1. AlH2(N(CH3)2) adsorbed on Al/Cu-terminated θ-CuAl2(101): rev-vdW-DF2 longest Al-H bond length within the adsorbate 1.73 Å